Simulation summary

yttrium monochloride (No. 166), 2D sheet, 1 layer
functional: vdW-DF-cx
work function: 4.64 eV

(001)-oriented tantalum hemicarbide surface (No. 60), 10.7 Å film
functional: WC
work function: 3.13 eV

CuAuSb2, (10-10) slab, about 11 Å thick, with Pb for the outermost Sb
functional: PBE
work function: 3.83 eV

aluminum arsenide, (110) slab, about 14 Å thick, with N for the outermost As
functional: PBEsol
work function: 4.75 eV

FeN, (110) film, about 9 Å thick
functional: LDA
work function: 5.33 eV

Ni3In2Bi2 (C2/m), (001) surface, 10.2 Å film
functional: PBE
work function: 3.82 eV

(110)-oriented NiRuHf2 surface (No. 225), 11.4 Å film
functional: rVV10
work function: 4.30 eV

Ta3Ge5Si (C2), (001) surface, 20.1 Å film
functional: PBEsol
work function: 4.43 eV

(100)-oriented ordered Ta0.5Nb0.5N surface (No. 38), 10.3 Å film
functional: SCAN
work function: 4.45 eV

V2MnFe (P4/mmm), (110) surface, 6.0 Å film
functional: LDA
remark: doubtful
work function: 4.68 eV

(010)-oriented NiCoGeSi surface (No. 26), 17.5 Å film
functional: PBE
work function: 4.31 eV

NbTaPdS6 (No. 8), 2D sheet, 1 layer
functional: PBE
work function: 5.69 eV